{"compound": "Al2 In1 P3", "space_group": "P3m1, #156", "system": "-3.6% biaxial strain in (0001), no Poisson relaxation", "method": "HSE", "calculated minimum direct band gap [eV]": 2.967}
{"compound": "Hf3TiN4", "space_group": "Cmmm", "system": "+1% biaxial strain in the (100) plane", "method": "r²SCAN", "average DOS within approximately ±0.2 eV of the Fermi level [states/eV per atom]": 0.354, "energy difference ΔE with respect to the unstrained lattice [meV/atom]": 3.599, "average in-plane stress (tensile positive) [GPa]": 5.446}
{"compound": "ordered Ge0.25Si0.75O2", "space_group": "C2, #5", "method": "HSE", "calculated electronic band gap [eV]": 6.74}
{"compound": "Ca1 Hf1 O6 Sc2", "space_group": "P4/mmm, #123", "method": "PW91", "remark": "doubtful: it includes the strain energy of another functional's geometry", "ΔE_f [eV/atom]": -2.84}